Crystal & Symmetry & Case & Method & Remark & Result \\
\hline
Si0.5Ge0.5(100)-(2×1), with one H on each dimer atom, then modified (added HCl: 0.8 per nm²) & - & recoil ejection of GeH2 from the surface, kick along the outward normal to the group GeH2 as a whole, which has 1 Ge-Si and 1 Ge-Ge bonds to the surface and whose Ge lies 1.76 Å below the highest atom, 1.22 nm² cell at 0 K & r²SCAN molecular dynamics & not checked against measurements & estimated outward translational kinetic energy of emitted GeH$_2$ far from the surface, given a recoil of 5.417 eV 0.03 eV; estimated outward translational kinetic energy of emitted GeH$_2$ far from the surface, given a recoil of 5.715 eV 0.31 eV; estimated outward translational kinetic energy of emitted GeH$_2$ far from the surface, given a recoil of 6.391 eV 1.07 eV \\
dehydrated amorphous SiO$_2$ surface exposing strained silicon atoms and bearing 1.4 free OH groups per square nanometer & - & surface Si atom (bonded to H and 3 O; 1.3 Å below the adsorbate-free surface's top heavy atom) beside reacted SiHCl3 (split into Cl3Si (on O) and H (on Si)), surface coverage 0.69 nm⁻² & r²SCAN ΔSCF on r²SCAN+rVV10 geometries & its lab check passed, but had no case like this; one small patch, and a learned potential made the glass; the surface is metastable, as it has a lower form; other products may be lower & Si 2p3/2 core-electron binding energy (CEBE) from the adsorbate-free substrate's vacuum level on a scale anchored to one measured line 108.31 eV; E$_B$(Si 2p3/2) − E$_B$(substrate Si 2p3/2) -0.50 eV; initial-state Si 2p3/2 chemical shift referenced to the substrate signal -0.59 eV; core-hole screening contribution to the Si 2p3/2 BE shift relative to the substrate signal 0.09 eV \\
reaction Al(CH3)2(Cp)* → Al(CH3)(Cp)* + CH3* on Al/Co-terminated CoAl(110) & - & - & harmonic transition-state theory on optB88-vdW//rev-vdW-DF2 & the same calculation in rev-vdW-DF2 missed its lab check on barriers; no saddle, as the path falls straight to the products & log10(k$_1$/s⁻¹), forward step, T = 200 °C 13.0; log10(k$_1$/s⁻¹), forward step, T = 300 °C 13.1; log10(k$_1$/s⁻¹), forward step, T = 400 °C 13.1; lg(k$_{rev}$/s⁻¹) at 300 °C, site-normalised, unit coverages 0.8; log10 of the reactive sticking probability at 300 °C 0.0 \\
InGaZnO$_4$ in a low-density amorphous state at 5.53 g/cm³ & - & O atom (bonded to 1 In, 1 Ga and 2 Zn; 2.93 Å from the defect) at interstitial H (charge -1; as a hydroxyl; nearest metals Ga at 2.4 Å, Zn at 2.5 Å, In at 3.1 Å, Ga at 3.4 Å and Zn at 3.6 Å) & LAK on r²SCAN geometries & such values missed their lab check; a learned potential made the glass; metals trap two of the electrons, and in HSE06 such forms are almost never as stable as charge +1; includes a lasting rearrangement of the glass & ¹⁷O C_Q -2.16 MHz \\
CH$_2$C on a ScSi(010) surface terminated by both Sc and Si atoms (indexed with c < a < b) & - & - & r²SCAN+rVV10//rev-vdW-DF2 & the same calculation in rev-vdW-DF2 missed its lab check & ΔE$_{form}$ (ref. CH$_4$(g) and H$_2$(g)) 2.69 eV \\
Hf$_{0.5}$Zr$_{0.5}$O$_2$ in the polar orthorhombic Pca2_1 phase & - & epitaxial constraint: polar phase (111), biaxial strain +3%, orientation of lowest energy for this phase, 1 SQS, Hf$_{16}$Zr$_{16}$O$_{64}$ & r²SCAN+rVV10 & not checked against measurements & shortest edge length of the pseudo-cubic unit cell 5.105 Å; median of the three pseudocubic lattice parameters 5.112 Å; longest pseudocubic axis 5.324 Å \\
hexagonal TlBi$_2$ & P6/mmm, #191 & structure optimized with r2SCAN & GGA-PBEsol & without dispersion, so weakly bound layers or chains may lie too far apart; the lattice has imaginary phonons at 295 K in one or more functionals & Sharvin conductance per unit area through the (0001) plane 0.700 ×10¹⁵ S/m²; Sharvin conductance per unit area through the (10-10) plane 0.617 ×10¹⁵ S/m²; Sharvin conductance per unit area through the (11-20) plane 0.642 ×10¹⁵ S/m²; Sharvin conductance per unit area through the (10-11) plane 0.771 ×10¹⁵ S/m² \\
Si$_3$H$_8$* → SiH$_3$SiH$_2$SiH$_2$* + H* on Ru/Si-terminated RuSi(110) with the CsCl structure & - & - & RPBE//rev-vdW-DF2 & the surface itself rearranges; it probably has a faster way to split & E$_{TS}$ relative to the gas-phase reactant -1.58 eV \\
GaN:Er (41.7 cat%), layered hexagonal structure with the layers fixed flat & - & zero stress, one Ga$_{28}$Er$_{20}$N$_{48}$ special quasirandom structure (SQS) & DFT-LDA & not checked against measurements & relative energy (wurtzite phase = 0) 170.1 meV per formula unit \\
clean TiN(100) & - & surface Ti atom (bonded to 5 N, and to I of the adsorbate; level with the adsorbate-free surface's top heavy atom; one of 2 alike) beside intact adsorbed SiH2I2, surface coverage 0.86 nm⁻² & RPBE ΔSCF on r²SCAN+rVV10 geometries & its lab check passed, but had no case like this; partly dissociated, with a bond stretched by over 18%; its calibration, in a metal, may not carry over & titanium 2p3/2 electron binding energy below the Fermi level after calibration against a single experimental peak 454.96 eV \\
CH$_3$C(CH)OH on Ru(10-11) & - & - & r²SCAN+rVV10//rev-vdW-DF2 & the same calculation in rev-vdW-DF2 missed its lab check & formation energy taking CH$_4$(g), H$_2$O(g) and H$_2$(g) as reference states 1.95 eV \\
baddeleyite-type HfO$_2$ & - & Hf-site Ti adjacent to O-site N, most stable configuration of each charge state & HSE & the supercell may bias an open shell's anisotropy; not checked against measurements & biaxial strain coefficient of the formation energy ((001) plane, tensile strain positive) in charge state +2, Fermi energy at the valence-band maximum 107 meV/%; first derivative of the defect formation energy with respect to tensile strain, [100] uniaxial stress, q = +2, Fermi level pinned at the top of the valence band 59 meV/% \\
the reaction MoF6* + Si* → MoF5* + SiF* on Si-terminated tetragonal MoSi2(112) & - & - & r²SCAN+rVV10//rev-vdW-DF2 & the same calculation in rev-vdW-DF2 missed its lab check; the surface itself rearranges; a lower path, on which other bonds change too, may exist; only an estimate, as no saddle converged & E$_a$ relative to separately adsorbed reactants 2.71 eV \\
4H-SiC & - & B interstitial & r²SCAN with HSE06 band edges & a lower state may be missing; an unsure finite-size correction; the host's gap may be too narrow & (3+/2+) CTL above the VBM 1.00 eV; (3+/2+) CTL below the CBM 2.14 eV \\
h-BN & P63/mmc & As on B's site & r²SCAN+rVV10 with HSE06 band edges & - & highest stable defect charge state 2 e; lower limit of the stable charge states -2 e \\
*WBr5 + *SiCl3 → *WBr4 + *SiBrCl3 on Si-terminated tetragonal-phase WSi2(112) & - & - & harmonic transition-state theory on RPBE//rev-vdW-DF2 & further bonds break past the saddle & log₁₀(k$_1$/s⁻¹), forward step, per site with θ = 1 for each adsorbed reactant, T = 200 °C -9.2; log₁₀(k$_1$/s⁻¹), forward step, per site with θ = 1 for each adsorbed reactant, T = 300 °C -5.5; log₁₀(k$_1$/s⁻¹), forward step, per site with θ = 1 for each adsorbed reactant, T = 400 °C -2.9 \\